Computed values

Within ωB97M-V/SMD//B3LYP-D4 with no outer waters, aqueous [Hg(NH3)5]²⁺ (trigonal bipyramidal, singlet) is found to have a lowest Wiberg bond order from Hg to ammonia of 0.14 and a highest Wiberg bond order from Hg to ammonia of 0.18. HCN* → CN* + H* on Rh(111) was studied in r²SCAN+rVV10//rev-vdW-DF2 (remark: not checked against measurements; the slab's lower magnetic state isn't used), where its reaction energy (each species adsorbed separately) equals -0.11 eV. An O atom (bonded to C; O-C 1.14 Å) of intact adsorbed CoCp(CO)2 on clean Si-Co-Si trilayer-terminated CoSi2(111) (coverage 0.91 per nm²) was studied in RPBE ΔSCF on r²SCAN+rVV10 geometries (remark: its lab check passed, but had no case like this; partly dissociated, with a bond stretched by over 18%), where its core-level O 1s binding energy (from the Fermi level, calibrated to one measured line) equals 532.89 eV. tungsten at the Σ3 (111)[1-10] symmetric tilt grain boundary in fcc copper (one solute atom per 0.66 nm²) was studied in DFT (r2SCAN) (remark: this method missed its lab check), where its segregation energy from a substitutional site in bulk Cu (negative if bound) (most stable site) equals -0.03 eV. Within vdW-DF2, CH3 on Ir(111) precovered with 0.25 ML O in fcc sites, (2×2) cell (coverage 0.98 per nm², intact) (remark: not checked against measurements) is found to have an adsorption energy (negative if bound) of -1.87 eV. Within r²SCAN+rVV10, ZrO2:Gd (Pca2₁, 6.25% cation-site substitution, 1.56% of O sites vacant for charge balance) ((111) film at -1% biaxial strain, one quasi-random Zr30Gd2O63 cell, uniform polarization reversal with the polar and spacer layers swapping roles) (remark: this method missed its lab check; real films switch at far lower fields) is found to have an intrinsic coercive field from the path's steepest slope (forward) of 5.2 MV/cm and an intrinsic coercive field from the path's steepest slope (backward) of 4.3 MV/cm. Within ωB97M-V//r²SCAN+rVV10, the reaction Ru(tmm)(CO)3 → Ru(tmm)(CO)2* + CO (Ru(tmm)(CO)3 = tricarbonyl(trimethylenemethane)ruthenium) at a full inhibitor layer of bis(dimethylamino)dimethylsilane (bound by SiMe2(NMe2)2 + H* → SiC4H12N* + C2H7N; 1.8 per nm²) on amorphous Al2O3 with 7.2 OH/nm² (1.11 nm² cell) (remark: not checked against measurements; from a constrained structure, not a true saddle; one patch of a glass that a learned potential made; the slab has a lower form) is found to have a transition-state energy (relative to the separated reactants) of 1.73 eV, an activation barrier (from the adsorbed state) of 2.33 eV and a shift of the transition-state energy by the inhibitor (inhibited less uninhibited surface, each at its best site) of 1.03 eV. An O atom (bonded to 4 In; 3.95 Å from the defect) at an O vacancy holding one H (charge -1; as H on metal; the missing O was bonded to 1 In, 1 Ga and 2 Zn; nearest metals Ga at 1.7 Å, Zn at 2.1 Å, In at 2.5 Å, Zn at 2.9 Å and Zn at 3.5 Å) in In-Ga-Zn oxide (amorphous, 4:2:3 metal atomic ratio) was studied in HSE06 on r²SCAN geometries (remark: such values missed their lab check; a learned potential made the glass; it may ionize in a larger cell; metals trap two of the electrons, and in HSE06 such forms are almost never as stable as charge +1), where its quadrupole coupling C_Q of ¹⁷O equals 2.25 MHz. Within transition-state theory on HSE06-D3(BJ)//r²SCAN+rVV10, the reaction SiH3CH3(g) → SiH2CH3* + H* (dissociative adsorption) at the two atoms of the upper terrace's last dimer (bare Si and bare Si) on clean silicon (001) 2×1 surface with SB steps of the rebonded type (4.73 nm² cell) (remark: r2SCAN+rVV10 missed its lab check on barriers; a structure isn't fully relaxed; the steps were kept buckled, though a level form with spins is lower in some methods) is found to have a log10 of the rate constant of crossing the barrier in s⁻¹ (from the adsorbed state, 400 °C) of 10.6, a log10 of the rate constant of crossing the barrier in s⁻¹ (from the adsorbed state, 600 °C) of 10.9, a log10 of the rate constant of crossing the barrier in s⁻¹ (from the adsorbed state, 800 °C) of 11.2 and a log10 of the rate constant of crossing the barrier in s⁻¹ (from the adsorbed state, 1000 °C) of 11.3. Within rev-vdW-DF2//r²SCAN+rVV10, the reaction SiH2Cl2(g) → SiH2Cl* + Cl* (dissociative adsorption) at the two atoms of one dimer (bare Si and bare Si) on H-precovered Si(001)-(2×1), reaction site excepted, with one C atom in the subsurface directly under the site (2.36 nm² cell) (remark: r2SCAN+rVV10 missed its lab check on barriers) is found to have an activation barrier (from the adsorbed state) of 0.07 eV, a transition-state energy (relative to the separated reactants) of -0.37 eV, a reverse barrier of 1.95 eV and an overall barrier (largest rise from any state to a later one) of 0.07 eV. A Pt_Ga center in gallium monoarsenide (net spin 0 μB at charge -1 and 1 μB at charge -2) was studied in DD-r²SCAN (remark: the spin is unsure; a lower electronic state was found; such values missed their lab check), where its relaxation energy (charge -1, from the geometry of charge -2) equals 0.22 eV, its Huang Rhys factor (charge -1, from the geometry of charge -2) equals 21, its effective phonon energy (charge -1, along the -1/-2 configuration coordinate) equals 10 meV, its relaxation energy (charge -2, from the geometry of charge -1) equals 0.18 eV, its Huang Rhys factor (charge -2, from the geometry of charge -1) equals 21 and its effective phonon energy (charge -2, along the -1/-2 configuration coordinate) equals 8 meV. a single gas-phase pair of neutral Rh and Re atoms (lowest electronic state found, relative to the separate atoms) was studied in scalar-relativistic r²SCAN (remark: not checked against measurements), where its interaction energy (0.4 Å apart) equals 7624.2 eV, its interaction energy (0.45 Å apart) equals 5281.5 eV, its interaction energy (0.5 Å apart) equals 3727.9 eV, its interaction energy (0.6 Å apart) equals 2003.8 eV, its interaction energy (0.7 Å apart) equals 1144.5 eV and its interaction energy (0.8 Å apart) equals 664.9 eV. A W_Ga center in monoclinic gallium sesquioxide (on the Ga site with 6 O neighbours at a mean 2.00 Å, net spin 1 μB at charge +2 and 2 μB at charge +1) was studied in DD-r²SCAN, where its mass-weighted displacement ΔQ between the charge states (+2/+1) equals 1.76 amu^½ Å and its largest displacement of an atom between the charge states (+2/+1) equals 0.13 Å. the gas-phase reaction Ga(OEt)3 + H2O → Ga(OH)(OEt)2 + EtOH was studied in ωB97M-V//PBE0-D3(BJ) (remark: not checked against measurements; the saddle lies below the separated products; the reactants first form a complex; the barrier from the reactants' complex may be much higher), where its activation enthalpy at 298 K (one step, from separated reactants) equals -36.1 kJ/mol, its Gibbs energy of activation at 298 K and 1 bar (one step, from separated reactants) equals 9 kJ/mol, its Gibbs energy of activation at 500 K and 1 bar (one step, from separated reactants) equals 40 kJ/mol and its Gibbs energy of activation at 700 K and 1 bar (one step, from separated reactants) equals 71 kJ/mol. Within CCSD(T)//ωB97X-D3(BJ), the gas-phase dissociative electron attachment e⁻ + GaCl3(CO) → GaCl2(CO)⁻ (as loosely held pieces) + Cl (remark: not checked against measurements) is found to have a thermochemical threshold energy at 0 K of 1.26 eV. Er-doped wurtzite AlN with Er on 41.7% of cation sites (stress-free, one quasi-random Al28Er20N48 cell) was studied in DFT (r2SCAN) (remark: the same calculation in r2SCAN+rVV10 missed its lab check), where its electromechanical coupling kt² equals 16.3 %. Benzaldehyde adsorbed on clean (100)-oriented TiN surface (1.16 nm² cell) was studied in r²SCAN+rVV10, where its shortest distance from the molecule's O to the surface's Ti equals 1.95 Å, its shortest distance from the molecule's C to the surface's Ti equals 2.53 Å, its elongation of the molecule's most stretched O-C bond on adsorption equals 11 % and its net Bader charge of the adsorbed molecule equals -1.15 e. An In atom (with a share of the trapped electrons; neighbours O at 2.16, 2.19, 2.35 and 2.44 Å; nearest metal In at 2.97 Å; 4.5 Å from the defect) at interstitial H (charge -1; as a hydroxyl; nearest metals Zn at 2.5 Å, In at 2.7 Å, Zn at 2.7 Å, Ga at 3.0 Å and Zn at 3.2 Å) in amorphous InGaZnO4 of low density (5.24 g/cm³) was studied in HSE06 on r²SCAN geometries (remark: such values missed their lab check, which had only other elements; a learned potential made the glass; metals trap two of the electrons, and in HSE06 such forms are almost never as stable as charge +1; includes a lasting rearrangement of the glass), where its quadrupole coupling C_Q of ¹¹⁵In equals -265 MHz and its field-gradient asymmetry η equals 0.70. An O atom (neighbours Ga at 1.84 Å (which has 4 O), Zn at 2.05 Å (4 O), Ga at 2.06 Å (5 O), Ga at 2.29 Å (5 O); 2.44 Å from the defect) at interstitial H (charge 0; as H on metal; nearest metals Zn at 1.8 Å, Ga at 2.6 Å, Ga at 2.7 Å, Ga at 2.8 Å and Ga at 2.9 Å) in amorphous oxide of Ga and Zn in the atomic ratio 1:1 was studied in LAK on r²SCAN geometries (remark: a learned potential made the glass; this form is never the stable one in HSE06), where its net s spin on the atom (in its PAW sphere) equals 0.005 electrons and its net p spin on the atom (in its PAW sphere) equals 0.109 electrons. Si on the Al site at the coincidence interface between NiAl(110) and O-terminated α-quartz SiO2(0001) (one solute atom per 1.74 nm², matched at 15:8 surface cells, rotated by 30°, SiO2 strained by 2.9% and 0.8%) was studied in RPBE (remark: the same calculation in r2SCAN missed its lab check; an idealized interface, with no sites tried inside the SiO2; the partner has distorted; the conductor would break within itself first; the fracture surfaces are metastable; the bare oxygen-rich face may have a lower form), where its Rice-Wang change in the work of separation per solute atom (negative if embrittling) (solute on the NiAl fracture surface) equals 0.01 eV. Rb4Au7Sn2 [R-3m, no. 166] (r2SCAN structure) was studied in DFT (PBEsol), where its mean Fermi velocity equals 5.34 ×10⁵ m/s. Within r²SCAN+rVV10//PBE0-D3(BJ), the gas-phase reaction Al(dmap)Cl2 → Al(dmap)Cl + Cl (dmap: 1-dimethylamino-2-propoxide) (remark: not checked against measurements) is found to have a reaction enthalpy at 298 K of 517.2 kJ/mol. Within DFT (r2SCAN), an O atom (bonded to 3 Ga; 3.77 Å from the defect) at interstitial H (charge +1; as a hydroxyl; nearest metals Ga at 2.4 Å, Ga at 2.5 Å, Zn at 2.8 Å, Zn at 2.9 Å and Zn at 3.3 Å) in amorphous oxide of Ga and Zn in the atomic ratio 2:1 (remark: not checked against measurements; a learned potential made the glass; includes a lasting rearrangement of the glass; without the cell's charged background, about 0.2 eV higher per unit of positive charge; with the core hole its sign may differ) is found to have an initial-state O 1s binding-energy shift (relative to its element's mean in the defect-free film) of 0.55 eV and an initial-state O 1s binding-energy shift (relative to the same atom without the defect) of -0.09 eV. Within r²SCAN+rVV10, the reaction Si-O + H2O → Si-OH + H-O of one molecule with one Si-O bond in densified non-crystalline SiO2 (at one 1.63 Å bond picked as typical, with the attacked Si bonded to 4 O, and the leaving O to 2 Si at an angle of 131° to the bond, in the product) (remark: the glass is a bond-switching model; the attacked bond doesn't fully break) is found to have a distance from the attacked Si to the leaving O of 1.89 Å, a distance from the attacked Si to the molecule's O of 1.69 Å, a distance from the molecule's O to the transferred H of 3.22 Å and a distance from the leaving O to the transferred H of 1.00 Å.